formula, space group, method, hole conductivity effective mass (directional harmonic mean) [m_e]
trigonal Cd3Mg3S5Se, "P3m1, no. 156", GGA-PBE, 0.509